Mg3O8V2 in Cmce, no. 64, P(O) defect (site 1 of 3), 1 in 16 by HSE12 => total spin magnetic moment of the cell 1 μ_B
α-As2Te3 in C2/m, Cr substituting for Te (site 3 of 3), 1 in 18 by rVV10 (remark: doubtful: the moment doesn't fit the electron count, so bands are partly filled on this k-mesh) => total spin magnetic moment of the cell 3.196 μ_B, max. atomic spin moment ms 3.140 μ_B
Al2O7Rb2Sb2 in P-3m1, no. 164, H(O) defect (5-fold site), 1 in 14 by PBEsol+SOC => total spin magnetic moment of the cell 0.999 μ_B, max. atomic spin moment ms 0.279 μ_B, maximum absolute local orbital moment 0.014 μ_B
Cd5MgTe6 in R3, no. 146, Mn(Cd) defect (site 1 of 3), 1 in 10 by DFT (PBEsol) => total spin magnetic moment of the cell 5 μ_B, max. atomic spin moment ms 4.284 μ_B
Cu2KP2Rb3 in Pm, no. 6, Ba(K) defect, 1 in 6 by r2SCAN meta-GGA (remark: doubtful) => total spin magnetic moment of the cell 0.000 μ_B, max. atomic spin moment ms 0.000 μ_B
Ag2AlF6K in R-3, no. 148, Ca(K) defect, 1 in 4 by HSE06 hybrid DFT (remark: doubtful) => total spin magnetic moment of the cell 0.000 μ_B, max. atomic spin moment ms 0.000 μ_B
Ag2Pt7 in P-31m, no. 162, Co(Pt) defect (next to 6 Ag and 6 Pt), 1 in 21 by r2SCAN meta-GGA (remark: doubtful) => total spin magnetic moment of the cell 3.294 μ_B
B20 RuSi, W(Ru) defect, 1 in 16 by r2SCAN meta-GGA (remark: doubtful: the moment doesn't fit the electron count, so bands are partly filled on this k-mesh) => total spin magnetic moment of the cell 0.518 μ_B, max. atomic spin moment ms 0.162 μ_B
Sn2TiO4 in P42/mbc, Mn substituting for Sn, 1 in 8 by LDA+U => total spin magnetic moment of the cell 5 μ_B, max. atomic spin moment ms 4.686 μ_B
CsBaIrH6 in F-43m, Pd substituting for Ir, 1 in 8 by DFT (PBEsol) => total spin magnetic moment of the cell 1 μ_B, max. atomic spin moment ms 0.147 μ_B
scheelite-type BaO4W, Pb(W) defect, 25% Pb by optB88-vdW => total spin magnetic moment of the cell 2 μ_B, max. atomic spin moment ms 0.465 μ_B
CuF6NiTl2 in P4/mmm, no. 123, neutral V(F) defect (next to 1 Cu and 1 Ni), 30-atom cell by HSE06 hybrid DFT (remark: not the ground state) => total spin magnetic moment of the cell 8 μ_B, max. atomic spin moment ms 1.802 μ_B